Calculated properties

At the AK13 level, tetragonal IrBaK2O4 (space group I-4m2, no. 119) (-1% biaxial strain in the (001) plane) shows a magnetic moment of 0.0 μB per atom.

At the PBEsol+SOC level, Ta5WCo4 (space group P4/mmm) (on the lattice of Ta5WMo4) shows a magnetic moment of 0.7 μB per atom.

According to HISS, monoclinic Gd2BaTe3 (space group C2/m, no. 12) has a magnetic moment of 0.0 μB per atom.

At the DFT-r2SCAN level, Co4N (space group Pm-3m) (+2.25% biaxial strain in the (001) plane, other dimensions held) shows a magnetic moment of 1.4 μB per atom.

At the optPBE-vdW level, tetragonal Pd2GdSi2 (space group I4/mmm, no. 139) (-4.5% uniaxial strain along [001]) shows a magnetic moment of 1.4 μB per atom.

According to DFT-r2SCAN, TiV3O8 (space group Pm) (+2.4% shear strain between [100] and [010]) has a magnetic moment of 0.2 μB per atom.

According to HSE06+D3(BJ), hexagonal VMoS2Se2 (space group P-6m2, no. 187) has a magnetic moment of 0.2 μB per atom.

At the OFR2 level, Ru5CoNi2 (space group I4/mmm) (at 8 GPa) shows a magnetic moment of 0.2 μB per atom.

At the r²SCAN+rVV10 level, monoclinic Cr2TiS6 (space group C2/m, no. 12) (-1.5% uniaxial strain along [010]) shows a magnetic moment of 0.5 μB per atom.

At the vdW-DF2 level, cubic Ir2FeGe (space group Fm-3m, no. 225) shows a magnetic moment of 0.9 μB per atom.

At the DFT-HSE06 level, hexagonal CoMnSi (space group P-62m, no. 189) shows a magnetic moment of 1.4 μB per atom.

According to DFT-r2SCAN, monoclinic GaIrCa2O6 (space group C2/m, no. 12) (+1.5% biaxial strain in the (010) plane) has a magnetic moment of 0.2 μB per atom.

At the HISS level, tetragonal CrCuBaAs2 (space group I-4m2, no. 119) (spins parallel) shows a magnetic moment of 0.6 μB per atom.

At the DFT-HSE06 level, orthorhombic FeNi3 (space group Pmmm, no. 47) shows a magnetic moment of 1.4 μB per atom. Measurements on Fe0.25Ni0.75 (Pm-3m) find a saturation moment per atom of 1.22 μB (single crystal, 300 K, atomically ordered, volume magnetization).

At the DFT-HSE06 level, orthorhombic Ag5Co6Ir (space group Cmmm, no. 65) shows a magnetic moment of 1.1 μB per atom.

At the DFT (LDA) level, tetragonal Al4CoIr5 (space group P4/mmm, no. 123) shows a magnetic moment of 0.3 μB per atom.